DFT results

At the PET-OMat-S (machine-learned potential) level, Cl2MnO2Sr2 in I4/mmm, #139 (+0.8% uniaxial strain along [001]) shows an E_strained − E_unstrained of 0.216 meV/atom and a uniaxial stress σ (positive in tension) of 0.439 GPa.